Crystal	Space group	Theory	Remark	S-wave velocity of the polycrystalline material [km s⁻¹]	ΘD (elastic) [K]
tetragonal HfZrGe₂O₈	I4̄	MACE-MPA-0+D3(BJ) (machine-learned potential)	-	3.642	553.0
Ru4AlGe3	Im-3m	PET-OMAD-S (machine-learned potential)	-	3.013	423.7
cubic ordered Sn₀.₁₂₅Si₀.₃₇₅Ge₀.₅	P4̄3m	PET-OMat-S (machine-learned potential)	-	3.181	364.5
monoclinic Pd₂PtNi₁₂	C2/m	EAM (force field)	-	2.513	368.8
monoclinic MgAs₂O₆	C2/m	DFT (PBEsol)	-	3.022	429.6
cubic B₄Sb₃As	P4̄3m	AM05	-	3.958	506.6
Pt2NiPd2	Cm	PET-OMat-S (machine-learned potential)	-	1.926	264.5
orthorhombic Ta₂NbGe₆	C222	PET-MAD-S 1.6 (machine-learned potential)	-	3.355	436.5
AlInGa2P3As	Pm	PET-OMat-S (machine-learned potential)	-	3.095	360.6
Al3In5O12	P1	SevenNet-0 (machine-learned potential)	-	3.239	486.0
monoclinic CdHg₂Zn₅S₈	Pm	Stillinger-Weber (force field)	-	2.423	290.4
orthorhombic Zn₃CdSe₂STe	Pmm2	Stillinger-Weber (force field)	-	2.557	291.6
monoclinic ordered Sn₀.₂₅Si₀.₂₅Ge₀.₅	Cm	DFT (PBEsol)	-	2.882	327.5
triclinic Y₅In₃O₁₂	P1	MACE-MPA-0 (machine-learned potential)	-	3.092	430.3
cubic La₄Pt₄Bi₃Sb	P4̄3m	DFT (PBEsol)	-	1.818	203.0
triclinic NbTa₂VSe₈	P1̄	PET-OMat-S (machine-learned potential)	not the ground state	2.611	304.0
triclinic Cd₄Zn₂Te₅S	P1	Stillinger-Weber (force field)	-	1.979	211.4
tetragonal Hf₃ZrSi₄Se₂S₂	I4mm	PET-OMAD-S (machine-learned potential)	-	3.178	407.9
cubic Lu₃ScAu₄Sn₄	P4̄3m	DFT (PBE)	-	1.998	229.4
monoclinic LaYTa₂O₈	P2	MACE-MPA-0 (machine-learned potential)	-	2.788	390.3
Mg4ZnO5	Immm	DFT (PBEsol)	-	5.123	799.5
monoclinic Cd₄ZnSe₄S	Cm	PET-OMAD-S (machine-learned potential)	-	1.783	201.3
tetragonal K₂NaSbS₄	I4̄2m	DFT (r2SCAN)	-	1.650	184.1
monoclinic MgZnSi₂O₆	C2/c	DFT (PBEsol)	-	4.063	603.7
monoclinic CsRbLa₂Si₈	C2	PET-OMat-S (machine-learned potential)	-	2.345	269.7
luzonite Al₀.₂₅Ga₀.₇₅As	P4̄3m	MACE-MPA-0 (machine-learned potential)	-	2.672	309.4
monoclinic PbCdSnTe₂Se	Cm	PET-OMat-S (machine-learned potential)	-	1.399	147.1
Zn6TeS2Se3	C2	PET-OMAD-S+D3(BJ) (machine-learned potential)	-	2.316	278.1
Mg2Sc2AlGaO8	Pm	SevenNet-l3i5 (machine-learned potential)	-	4.178	619.7
Mg6SiSnGe	Imm2	PET-OMAD-S (machine-learned potential)	-	3.264	380.5
cubic ordered In₀.₇₅Ga₀.₂₅N	P4̄3m	DFT (r2SCAN)	-	3.111	425.4
monoclinic SnPbSi₃Ge₅	Cm	PET-OMat-S (machine-learned potential)	-	2.615	293.9